Calculated properties

compound  symmetry  system  theory  atomic volume [Å³/atom]
SnSi₄C₃Ge₂  Imm2  (100) in-plane biaxial strain of +0.5%  rev-vdW-DF2  16.3
Hg₂Cd₂STe₃  P3m1  -  Stillinger-Weber (force field)  31.4
InMo₃Cr₂V₆  Immm  at 3 GPa  CHGNet 0.3.0 (machine-learned potential)  14.0
Pt5NiP  P4/mmm  -  SOGGA11  14.9